Formula	Space group	Functional	Width of hyperbolic range [eV]	Mean interband ε2 from 800 to 2500 nm
AsPt<sub>4</sub>Sn<sub>3</sub>Sr<sub>2</sub>	P-4m2	DFT (r2SCAN)	0.00	39
GaPdSn<sub>3</sub>	C2/m	DFT (r2SCAN)	0.00	73
GaNV<sub>2</sub>	R-3m	DFT (r2SCAN)	0.00	43
Au<sub>4</sub>CaGa<sub>2</sub>Sn	R-3m	DFT (r2SCAN)	0.09	45
LaMgPt	Pnma	DFT (r2SCAN)	0.00	41
La<sub>2</sub>NiRh<sub>3</sub>Sn<sub>4</sub>	P-4m2	DFT (r2SCAN)	0.00	32
CuNTi<sub>3</sub>	Cmcm	DFT (r2SCAN)	0.00	32
Ag2AuSb	P4/mmm	DFT (r2SCAN)	0.00	15
GaO<sub>2</sub>Sn	R-3m	DFT (r2SCAN)	2.34	3.7
HfCuGa	P-6m2	DFT (r2SCAN)	0.01	30
AlMg<sub>2</sub>Sc	Cmcm	DFT (r2SCAN)	0.00	35
Ag<sub>5</sub>La<sub>5</sub>Zn<sub>2</sub>	C2/m	DFT (r2SCAN)	0.00	47